monoclinic TaVSb₄ (tantalum vanadium antimonide) in Cm, no. 8 | DFT (r2SCAN) | formation energy from the elements -0.13 eV/atom
monoclinic PbPtSe₃ (lead platinum selenide) in P2₁/m, no. 11 | r2SCAN+rVV10 | formation energy from the elements -0.37 eV/atom
Pd2Pt in Pnma | optB86b-vdW | formation energy from the elements -0.03 eV/atom
orthorhombic Al₂N₃H₃ in Cmc2₁, no. 36 | DFT (r2SCAN) | formation energy from the elements -0.95 eV/atom